When the Os_In defect in bixbyite In₂O₃ (charge +1, spin 1, on the In site with 6 O at a mean 2.18 Å, about Ci symmetry, nucleus: In with 6 O at 2.12 to 2.29 Å, 3.35 Å from the atom with the most spin, mean of 2 alike) is calculated with hybrid DFT (HSE06) (remark: the isotropic part lacks core polarization), the principal ¹¹⁵In hyperfine value (smallest in size) is 106 MHz, the principal ¹¹⁵In hyperfine value (middle in size) is 106 MHz and the principal ¹¹⁵In hyperfine value (largest in size) is 116 MHz.